{"formula": "Gd2 Mo1 O6", "sg": "C2/c", "case": "V_Mo (q = 0), Mo-rich chemical potentials", "xc": "r2SCAN", "E_f (unrelaxed) [eV]": 17.64, "net magnetic moment change Δμ [μ_B]": 2}